First-principles data

Calculations on the copper magnesium tin telluride Cu2MgSnTe4 (space group I-4) with r2SCAN yield an average volume per atom of 30 Å^3/atom. Calculations on CsBaHf6N9 (space group P1) with r2SCAN yield a ΔE_f of -1.7 eV per atom.